First-principles data

elementary step CH3CH(CH3)OH(ad) → CH3CH(CH3)O(ad) + H(ad) on acac-modified Mo(110) (ligand density 2.3 nm⁻²), 1.75 nm² cell, acac: acetylacetonate; r2SCAN+rVV10//rev-vdW-DF2 (remark: the same calculation in rev-vdW-DF2 missed its lab check on clean surfaces' barriers; the layer has a lower arrangement that the search missed); activation barrier relative to the adsorbed reactant: 0.27 eV
wurtzite ZnO alloyed with Cd at 8.33% of the cation sites, (0001) film, +1% biaxial strain, one Zn44Cd4O48 SQS; r2SCAN+rVV10; calculated density: 5.844 g/cm^3; ω_eff,⊥ of the polar phonons (⊥ c): 393 cm^-1; effective polar phonon frequency along c: 362 cm^-1
o-HfO2 (space group Pca2_1), Zr-Ti pair (Zr_Hf–Ti_Hf), charge -2, spin 1, about C1 symmetry, nucleus: Hf with 7 O at 2.06 to 2.22 Å, 3.45 Å from the atom with the most spin; PBEsol on HSE06 geometries (remark: the electron may be partly the host's own); net unpaired spin inside the atomic Voronoi polyhedron: 0.019 electrons
hexagonal La2O3, H-Al pair (H_i–Al_La), charge +1, C1 but nearly Cs symmetry, local vibrational mode: the 7th highest of 7, shared by the defect's Al and H; DFT-r2SCAN; harmonic wavenumber: 624 cm^-1; harmonic LVM frequency with one ¹⁶O located 1.80 Å from the defect Al replaced by ¹⁸O: 613 cm^-1
one N atom on free-standing monolayer h-BN with a four-atom hole (one N and its three neighbours) whose 6 rim atoms each carry one H, where it lands; RPBE-D3(0) on r2SCAN+rVV10 geometries (remark: bonds of the sheet break open); total spin magnetic moment: 1 μ_B
clean (0001) facet of α-phase Al2O3, ordered monolayer of the phosphonic acid C6H2F5O3P (R-PO(OH)2 → RPO3H* + H*, R = pentafluorophenyl, H* on a surface anion), surface density 2.04 molecules per nm², 2 in each cell; r2SCAN+rVV10 on rev-vdW-DF2 geometries (remark: not checked against measurements; protons moved, so the layer isn't quite the equation's product; includes a rearrangement of the surface); SAM formation energy per molecule vs the unfunctionalized surface and gas-phase precursor (negative if exothermic): -4.66 eV
(101) surface of α-cristobalite SiO2 with 4.9 Q³ silanols per nm², reaction Zr-O-H* + Sn(NMe2)4 → Zr-O-Sn(NMe2)3* + HNMe2 (next cycle's ligand exchange; following O-H* + ZrCl4 → O-ZrCl3* + HCl and then O-ZrCl3* + H2O → O-ZrCl2(OH)* + HCl and then O-ZrCl2(OH)* + H2O → O-ZrCl(OH)2* + HCl and then O-ZrCl(OH)2* + H2O → O-Zr(OH)3* + HCl; the grafted Zr is bonded to one O and one OH of the surface), 1.63 nm² surface cell; HSE06-D3(BJ)//r2SCAN+rVV10 (remark: not checked against measurements); reactant adsorption energy (negative if bound): -1.53 eV; E_rxn (non-interacting reactants to non-interacting products): -1.06 eV; reaction energy ΔE at the best site sampled, with reactants and products at infinite separation: -1.36 eV; energy of the adsorbed products relative to the separated reactants, prior to desorption: -2.15 eV; energy required to desorb the gaseous product: 1.09 eV
rock-salt SrO with 1 Ba for Sr in 16 formula units, stress-free, space group Im-3m, pseudocubic axes a ≤ b ≤ c; PBEsol on r2SCAN+rVV10 geometries (remark: not checked against measurements); ⟨Z*aa⟩ of O: -2.47 e; bb component of the Born effective charge tensor averaged over O sites: -2.47 e; mean O Born charge Z* parallel to the c axis: -2.47 e
RhF6 adsorbed on silicon-terminated RhSi(011) with the MnP structure (lattice axes b < a < c) and a precoverage of 7.6 Cl per nm², 1.58 nm² surface supercell; RPBE//rev-vdW-DF2 (remark: the same calculation in rev-vdW-DF2 missed its lab check on clean surfaces; the layer rearranges into a higher form than its reference, and a lower one may exist; an adsorbed state may be short-lived; it may split as it lands); Ead (negative = bound): -2.49 eV; change in adsorption energy relative to the clean surface (positive = weaker binding): 2.95 eV
polar orthorhombic ZrO2 (space group 29) with a cation-site Ce fraction of 12.5%, (111) film, -2% biaxial strain, Zr28Ce4O64 SQS cell, homogeneous polarization switching via the tetragonal phase; DFT-PBEsol (remark: the same calculation in r2SCAN+rVV10 missed its lab check; real films switch at far lower fields); ideal coercive field from the steepest point of the switching energy profile, forward: 7.5 MV/cm; intrinsic coercive field from the maximum slope of the switching path, backward: 5.5 MV/cm
amorphous SiO2 with an orthorhombic Hf0.5Zr0.5O2(100) overlayer, O vacancy with added N (charge -1; 0.3 Å into the orthorhombic Hf0.5Zr0.5O2 from the interface; nearest its centre are N at 0.0 Å, Si at 1.6 Å and Hf at 2.0 Å) in a stack; PBEsol on HSE06 geometries (remark: atoms' shifts narrowly missed their lab check; one small model of the interface; the alloy is an ordered stand-in); initial-state O 1s core-level shift (CLS) in binding energy due to the defect for a single atom at 2.7 Å from its centre (lower in value of 2 inequivalent sites there): -0.51 eV; defect-induced O 1s core-level binding energy shift (initial-state approximation, single atom at 2.7 Å from the defect centre, higher-valued of 2 groups there): -0.36 eV; initial-state shift in the 1s binding energy of one oxygen atom caused by the defect centered 3.0 Å away: -0.22 eV; initial-state shift in the 1s binding energy of one oxygen atom caused by the defect centered 3.1 Å away: -0.25 eV; initial-state O 1s core-level shift (CLS) in binding energy due to the defect for a single atom at 3.2 Å from its centre (lower in value of 2 inequivalent sites there): -0.36 eV; defect-induced O 1s core-level binding energy shift (initial-state approximation, single atom at 3.2 Å from the defect centre, higher-valued of 2 groups there): -0.26 eV
WN (space group Pm-3m), W-site Hf (Hf_W); DFT-r2SCAN; q_Bader(Hf): 1.95 e; atomic magnetic moment of hafnium: 0 μ_B; trace of the relaxation volume tensor: 4.2 Å3; shortest Hf-N interatomic distance: 2.13 angstrom
gaseous GeH2(OH2), name: aquadihydridogermanium; binary-encounter-Bethe (BEB) theory on G0W0 levels//ωB97X-D3(BJ) (remark: not checked against measurements); E(σ_max) for electron-impact ionization: 60 eV
interstitial H in amorphous In2O3 (in cells of 150 atoms), q = -1, H–In = 1.81 and 2.03 Å, nearest O at 2.27 Å from H; DFT-r2SCAN (remark: a learned potential made the glass; this method's wavenumbers just missed their lab check); harmonic ν_max of H: 1519 cm^-1; QB(H): -0.45 e
amorphous indium gallium zinc oxide with an atomic ratio of In:Ga:Zn = 2:1:3, metal with a share of the trapped electrons at interstitial H (charge -1; with two electrons trapped on metals); HSE06 on r2SCAN geometries (remark: such values missed their lab check; a learned potential made the glass; some sites may ionize in a larger cell; most sites include a lasting rearrangement of the glass; most sites are probably less stable than at charge +1); gallium-71 quadrupolar coupling magnitude C_Q averaged across 5 sites where the atom is gallium: 23.9 MHz; ⁷¹Ga nuclear quadrupole coupling constant C_Q (smallest absolute value, 5 sites with Ga in that position): 15.2 MHz; maximum magnitude of C_Q(⁷¹Ga) over 5 such Ga sites: 34.5 MHz; 1σ spread in the absolute ⁷¹Ga quadrupole coupling constant C_Q across 5 sites where the atom is Ga: 8.5 MHz
antipolar orthorhombic (Pbca) Hf0.5Zr0.5O2 with S on 1.56% of the anion sites, stress-free, one quasi-random Hf16Zr16O63S cell; HSE06 on r2SCAN+rVV10 geometries (remark: not checked against measurements); theoretical energy band gap (counting any defect levels): 4.62 eV
bare InP(110), band of the In-Cl stretch of Cl bonded to In (one mode per cell) at the reacting site after the step MoO2Cl2 → MoO2Cl* + Cl*, 1.5 nm² supercell; DFT-PBEsol (remark: not checked against measurements; the product may have lower forms); IR intensity per cell with the field normal to the surface: 5.4 km/mol
beta-Si3N4 (0001) (clean surface), N atom (bonded to C and Ta) of intact adsorbed Ta(NtBu)(NEt2)3, areal coverage of 0.67 per square nanometer; r2SCAN on r2SCAN+rVV10 geometries (remark: the surface is metastable, as it has a lower form); ground-state partial charge on N from Bader analysis: -1.20 e; Q_Bader of N (final state, incl. core-hole charge): -1.09 e; gain in QTAIM electron population of the adsorbate due to the core hole (exaggerates the charge transfer): 0.20
the reaction SiH2I2* → SiH2I* + I* on Si-terminated tetragonal WSi2(112) precovered with 8.0 Cl per nm², 1.24 nm² cell; RPBE//rev-vdW-DF2 (remark: the layer has a lower arrangement that the search missed; the surface itself rearranges; counts from the reactant's rearranged layer; the top may be too high, as its layer is in a higher form than the reactant's; may include a further rebuilding of the surface; no saddle, and the path may rise further); maximum energy along the proposed reaction path, relative to the gas-phase reactant: 4.04 eV
amorphous indium gallium zinc oxide with an atomic ratio of In:Ga:Zn = 1:1:4, O atom (bonded to 1 Ga and 2 Zn; 2.54 Å from the defect) at an O vacancy with one H 3.6 Å away (charge -1; as H on metal; the missing O was bonded to 2 In and 2 Zn; the metals nearest to the vacant site are In at 1.8 Å, In at 2.1 Å, Zn at 2.3 Å, Zn at 2.4 Å and In at 3.5 Å); HSE06 on r2SCAN geometries (remark: such values missed their lab check; a learned potential made the glass; it may ionize in a larger cell; metals trap two of the electrons, and in HSE06 such forms are almost never as stable as charge +1); oxygen-17 quadrupolar coupling C_Q: 5.07 MHz
aqueous oxidation of the Si-B bond of SiF3-BH3⁻ (a cluster model of boron-doped silicon) by peracetic acid, 3 extra explicit H2O, [etchant] = 1 M, multistep oxidation pathway; r2SCAN-D4/SMD//B3LYP-D4 (remark: this method missed its lab check; in ωB97M-V/SMD it lies below a neighboring minimum, so is no barrier from that side); first transition-state Gibbs energy referenced to infinitely separated reactants (silicon–oxygen bond formation and 2 hydrogen transfers, 25 °C): 75.3 kJ mol⁻¹
wurtzite AlN (space group P63mc), Mn on Al's site, charge +2, spin 1, about C3v symmetry, nucleus: N with 1 Mn at 1.81 Å and 3 Al at 1.97 to 1.98 Å, 1.81 Å from the atom with the most spin; PBEsol on HSE06 geometries; ¹⁴N Fermi contact hyperfine constant: -1.64 MHz; nitrogen-14 anisotropic hyperfine parameter (A∥ − a)/2: -1.60 MHz; ¹⁴N nuclear quadrupole coupling constant: 1.48 MHz; net unpaired spin inside the atomic Voronoi polyhedron: 0.037 electrons
Si monovacancy near the interface between Si4O5N2 and Si(001), 0.6 Å into the Si from interface 2, at a site bonded to 2 O + 2 Si, Fermi level at the VBM of Si, against Si; DFT-r2SCAN (remark: one site in one model; a nearby site is lower; a lower state of another sort isn't counted; the defect moves or rebonds away from this site; includes a wider rearrangement of the stack; its rebonding leaves an atom further out short of a bond; not checked against measurements); formation energy (q = -1): 3.74 eV
RuO2 (space group P42/mnm), Cl trapped at a vacancy of Ru, Cl next to 1 O; PBEsol on rescaled r2SCAN geometries (remark: not checked against measurements; run without spin, though r2SCAN would give the crystal moments); interstitial Cl–vacancy binding energy without zero-point correction (positive = attractive): 3.23 eV; zero-point-corrected vacancy binding energy E_bind of interstitial Cl (ZPE from r2SCAN, positive when binding is favorable): 3.24 eV
amorphous indium gallium zinc oxide with an atomic ratio of In:Ga:Zn = 4:1:1, O atom (bonded to 4 In at 2.10 to 2.22 Å), pristine, quenched model 7; LAK on r2SCAN geometries (remark: such values missed their lab check; a learned potential made the glass; the sign means little, as η is near 1); oxygen-17 quadrupolar coupling C_Q: -1.94 MHz
non-crystalline Ga-Zn oxide of metal composition Ga:Zn = 1:1, Zn atom (bonded to 4 O; 2.86 Å from the defect) at interstitial H (charge +1; as a hydroxyl; nearest metals Zn at 2.2 Å, Zn at 2.5 Å, Ga at 2.7 Å, Zn at 2.7 Å and Ga at 2.8 Å); DFT-r2SCAN (remark: not checked against measurements; a learned potential made the glass; includes a lasting rearrangement of the glass; without the cell's charged background, about 0.2 eV higher per unit of positive charge; with the core hole its sign may differ); initial-state Zn 1s core-level binding energy shift relative to the Zn average in the defect-free film: -0.03 eV; initial-state contribution to the Zn 1s binding energy shift, referenced to the same atom with no defect present: 0.16 eV
intermediate formed when TiBr4 undergoes gas-phase ligand exchange with TiCl4 to yield TiBr3Cl and TiBrCl3, singlet state, after bond formation but before bond cleavage; ωB97X-D3(BJ); Ti-Br internuclear distance for the bond formed in going from reactants to products: 2.54 angstrom; Ti-Br Mayer bond order (bond formed by the reaction): 0.68
zinc-blende AlP, Al-site Fe (Fe_Al), charge q = 0, 2S = 5; PBEsol (partly with r2SCAN force constants) + T-matrix and Boltzmann transport (remark: the same calculation in r2SCAN missed its lab check; leaves out scattering by the defect's spin or reorientation); lattice thermal conductivity κL (300 K, 1e17 defects/cm³): 82.6 W m-1 K-1; κ_lat(300 K) at a defect concentration of 1×10¹⁸ cm⁻³: 82.0 W m-1 K-1; lattice thermal conductivity (LTC) with 1 × 10^19 defects/cm^3 at T = 300 K: 76.9 W m-1 K-1; κph (T = 300 K, N_def = 1 × 10²⁰ cm⁻³): 53.7 W m-1 K-1; lattice thermal conductivity at 300 K for a defect concentration of 1 × 10²¹ cm⁻³: 23.7 W m-1 K-1
B on Ni's site in amorphous Ni50Zr50, mean over sites; DFT-r2SCAN (remark: a learned potential made the glass); net atomic charge of B from Bader analysis: -1.96 e; volume of the Bader basin of B: 16.5 Å3; local moment on the B atom: 0 μ_B; distance between B and the closest atom: 2.35 angstrom
aqueous cleavage of the Si-O bond of Si(SiH3)3-OH (a cluster model of silicon) by acid hydrolysis with H3O⁺, explicit solvation by 3 further H2O, 1 mol dm⁻³ etchant, by an associative mechanism; PBE0-D3(BJ)/SMD//B3LYP-D4 (remark: this method missed its lab check; no saddle was found, so a constrained structure stands in for it; probably too high, as the hydronium must stay beside the bond); relative free energy of TS2 at 25 °C (Si-O cleavage, separated reactants taken as zero): 79.9 kJ mol⁻¹
H-passivated Si(100)-2×1 (one H on every dimer atom) after H-to-Br exchange at an areal density of 5.1 nm⁻², recoil ejection of SiBr from the surface, recoil: 17.54 eV to whole SiBr, direction: outward normal, Si-Si bonds to surface: 3, depth of group's Si below highest atom: 2.08 Å, cell: 1.18 nm², temperature: 0 K, one trajectory; r2SCAN molecular dynamics; maximum displacement magnitude among slab atoms when the SiBr has just cleared the surface: 0.49 angstrom
amorphous-phase InGaZnO4, O atom (bonded to 1 In, 1 Ga and 2 Zn; 2.76 Å from the defect) at an O vacancy with one H 2.3 Å away (charge -1; as H on metal; the missing O was bonded to 3 In and 1 Ga; the metals nearest to the vacant site are In at 1.9 Å, In at 1.9 Å, Ga at 2.1 Å, In at 2.6 Å and Ga at 3.6 Å); DFT-r2SCAN (remark: such values missed their lab check; a learned potential made the glass; it may ionize in a larger cell; metals trap two of the electrons, and in HSE06 such forms are almost never as stable as charge +1); oxygen-17 quadrupolar coupling C_Q: 1.50 MHz; asymmetry parameter of the nuclear quadrupole interaction: 0.28